crystal	system	theory	remark	oxygen-17 quadrupolar coupling C_Q [MHz]	EFG tensor asymmetry
amorphous InGaZnO4	O atom (bonded to 2 In and 2 Zn; 3.32 Å from the defect) at an O vacancy holding one H (charge -1; as H on metal; the missing O was bonded to 2 In and 1 Ga; nearest metals Ga at 2.1 Å, Ga at 2.3 Å, In at 2.6 Å, In at 2.8 Å and In at 3.5 Å)	DFT-r2SCAN	such values missed their lab check; a learned potential made the glass; it may ionize in a larger cell; metals trap two of the electrons, and in HSE06 such forms are almost never as stable as charge +1	-1.55	0.43